DFT results

Task: estimate the GGA-PBEsol result for ScIrCu (space group Cmcm).
Answer: average volume per atom 15.7 Å3/atom